Simulation summary

Formula & Space group & System & Theory & Computed band gap [eV] \\
\hline
In2CuO4 & P4/ncc & on the lattice of Bi2CuO4 & HISS & 2.84 \\
trigonal ScInAlN$_{3}$ & P3m1 & pressurized to 2 GPa & DD-PBE0 & 2.58 \\